Computed values

Crystal & System & Method & Remark & O 1s core-level binding energy (CLBE, from the surface's pre-adsorption vacuum level, aligned to one measured peak) [eV] & O 1s BE shift from the substrate signal [eV] & Final-state relaxation term in BE(O 1s) − BE(substrate O 1s) [eV] \\
\hline
α-cristobalite SiO$_2$(101) surface with 4.9 single silanol groups per nm² & O atom (in C3H9O4Si; bonded to O and C) of the adsorbed product of the step O-SiHMe(OEt)* + O3 → O-SiH(OEt)(OOOMe)* (earlier: SiHMe(OEt)2 binds at O-H and loses OEt as EtOH), adsorbate coverage of 0.61 per nm² & r2SCAN ΔSCF on r2SCAN+rVV10 geometries & its lab check passed, but had no case like this; the product may have lower forms; less sure, as electrons probably drifted into a level that the hole pulls down & 539.64 & 1.67 & -0.17 \\